First-principles data

At the SevenNet-0 (machine-learned potential) level, GePdPtSi [P21/m, #11] shows a lowest zone-centre optic mode frequency (negative when imaginary) of 42.00 cm⁻¹.
According to DFT (PBEsol), PaSb2 [P4/nmm, #129] has a lowest zone-centre optic mode frequency (negative when imaginary) of 55.55 cm⁻¹.
According to PET-MAD-S 1.6 (machine-learned potential), LaSiY [I4/mmm, #139] has a lowest zone-centre optic mode frequency (negative when imaginary) of 60.51 cm⁻¹.
According to PET-MAD-S 1.6+D3(BJ) (machine-learned potential), Al2InN4Sc [R-3m, #166] has a lowest zone-centre optic mode frequency (negative when imaginary) of 127.2 cm⁻¹.
According to DFT (PBEsol), HfMoN2 [P-6m2, #187] has a lowest zone-centre optic mode frequency (negative when imaginary) of 94.40 cm⁻¹.
At the MACE-MPA-0 (machine-learned potential) level, Ge2NiPd2Ru [P-4m2, #115] shows a lowest zone-centre optic mode frequency (negative when imaginary) of 73.08 cm⁻¹.
According to DFT (PBE), HfO6RuSr2 [I4/m, #87] has a lowest zone-centre optic mode frequency (negative when imaginary) of -44.72 cm⁻¹.
At the DFT (PBE) level, ordered Mg0.5Zn0.5Se [R3m, #160] shows a lowest zone-centre optic mode frequency (negative when imaginary) of 53.83 cm⁻¹.